At the PBE0-D3(BJ) on a saddle from the learned potential OrbMol-v2 level, the vapor-phase conversion of Pt(CH3)2(CO)2 into Pt(CH3)2(NH2)2(CO)2 via N2H4 oxidative addition (remark: not checked against measurements; DFT didn't confirm this saddle) shows a transition-state electronic energy relative to the separated reactants (singlet path) of 334.2 kJ/mol.
At the PBE0-D3(BJ) on a saddle from the learned potential OrbMol-v2 level, the vapor-phase conversion of Ni(CO)3 into NiHBr(CO)3 via HBr oxidative addition (remark: not checked against measurements; DFT didn't confirm this saddle) shows a transition-state electronic energy relative to the separated reactants (singlet path, step 2 of 2) of 31.2 kJ/mol.
According to ωB97M-V on a saddle from the learned potential OrbMol-v2, the vapor-phase ligand metathesis of VCl4 with Zn(C2H5)2 giving V(C2H5)Cl3 and Zn(C2H5)Cl (remark: not checked against measurements; DFT didn't confirm this saddle) has a transition-state electronic energy relative to the separated reactants (doublet path) of -8.6 kJ/mol.
According to r2SCAN-D4 on a saddle from the learned potential OrbMol-v2, the gas-phase oxidative addition IrCp + CH4 → IrH(CH3)Cp (remark: not checked against measurements; DFT didn't confirm this saddle; strong spin-orbit coupling is left out) has a transition-state electronic energy relative to the separated reactants (singlet path, step 1 of 2) of 27.3 kJ/mol and a transition-state electronic energy relative to the separated reactants (triplet path, step 1 of 2) of 7.1 kJ/mol.
At the PBE0-D3(BJ) on a saddle from the learned potential OrbMol-v2 level, the gas-phase proton-transfer reaction WH2Cl4 + H2 → WH3Cl3 + HCl (remark: not checked against measurements; DFT didn't confirm this saddle) shows a transition-state electronic energy relative to the separated reactants (singlet path) of 56.1 kJ/mol.
According to PW6B95-D3(BJ) on a saddle from the learned potential OrbMol-v2, the vapor-phase ligand metathesis of Ti(CH3)Cl3 with Al(C2H5)3 giving Ti(C2H5)(CH3)Cl2 and Al(C2H5)2Cl (remark: not checked against measurements; DFT didn't confirm this saddle) has a transition-state electronic energy relative to the separated reactants (singlet path, step 2 of 2) of -35.1 kJ/mol.
At the PW6B95-D3(BJ) on a saddle from the learned potential OrbMol-v2 level, the gas-phase ligand exchange In(C2H5)2(CH3) + Zn(C2H5)2 → In(C2H5)3 + Zn(C2H5)(CH3) (remark: not checked against measurements; DFT didn't confirm this saddle) shows a transition-state electronic energy relative to the separated reactants (singlet path) of -35.6 kJ/mol.
According to PBE0-D3(BJ) on a saddle from the learned potential OrbMol-v2, the gas-phase oxidative addition TaHCp2 + CH4 → TaH2(CH3)Cp2 (remark: not checked against measurements; DFT didn't confirm this saddle; strong spin-orbit coupling is left out) has a transition-state electronic energy relative to the separated reactants (triplet path) of 312.1 kJ/mol.
At the ωB97M-V on a saddle from the learned potential OrbMol-v2 level, the gas-phase oxidative addition Ir(EtCp)(CO) + NH3 → IrH(EtCp)(NH2)(CO) (remark: not checked against measurements; DFT didn't confirm this saddle; strong spin-orbit coupling is left out) shows a transition-state electronic energy relative to the separated reactants (triplet path) of 160.4 kJ/mol.
At the ωB97M-V on a saddle from the learned potential OrbMol-v2 level, the gas-phase ligand exchange Ir(Me-amd)(CO)2 + Al(CH3)3 → Ir(CH3)(CO)2 + Al(Me-amd)(CH3)2 (Me-amd: N,N'-dimethylacetamidinate) (remark: not checked against measurements; DFT didn't confirm this saddle) shows a transition-state electronic energy relative to the separated reactants (singlet path, step 2 of 2) of -145.5 kJ/mol.
At the PBE0-D3(BJ) on a saddle from the learned potential OrbMol-v2 level, the vapor-phase conversion of NiCl2 into NiH(SiCl3)Cl2 via SiHCl3 oxidative addition (remark: not checked against measurements; DFT didn't confirm this saddle; a far lower saddle may exist) shows a transition-state electronic energy relative to the separated reactants (quintet path, step 1 of 2) of 447.4 kJ/mol and a transition-state electronic energy relative to the separated reactants (quintet path, step 2 of 2) of 391.3 kJ/mol.
According to r2SCAN-D4 on a saddle from the learned potential OrbMol-v2, the vapor-phase ligand metathesis of MoO2(C2H5)Cl with Zn(C2H5)2 giving MoO2(C2H5)2 and Zn(C2H5)Cl (remark: not checked against measurements; DFT didn't confirm this saddle) has a transition-state electronic energy relative to the separated reactants (singlet path) of -21.5 kJ/mol.